First-principles data

a-InGaZnO4 (6.9 OH/nm²), band of the antisymmetric Ga-O stretch of O bonded to three Ga and Zn (mixed with the Zn-O stretch of O bonded to three Ga and Zn; one mode per cell) at the reacting site before the step O-GaMe2* + H2O → O-GaMe(OH)* + CH4 (earlier: GaMe3 binds at O-H and loses Me as CH4), 1.2 nm² cell; DFT-PBEsol (remark: not checked against measurements; one small patch, and a learned potential made the glass; noisy force constants; less sure, as it couples to atoms that were held); IR intensity per cell with the field normal to the surface 4.2 km/mol
SiO2(101) (α-cristobalite, 4.9 single silanols/nm²), band of the O-H stretch of weakly hydrogen-bonded OH bonded to Si (the higher in wavenumber of 2 such; 3 modes per cell) at the reacting site after the step O-SiMe3* + [AlMe2(OiPr)]2 → O-Al2Me3(OiPr)2* + SiMe4 (earlier: SiMe3(NMe2) binds at O-H and loses NMe2 as HNMe2), 1.6 nm² cell; DFT-PBEsol (remark: not checked against measurements; the product may have lower forms; rough, from few k-points); integrated IR absorption intensity per cell, summed over both in-plane polarisations 1100 km/mol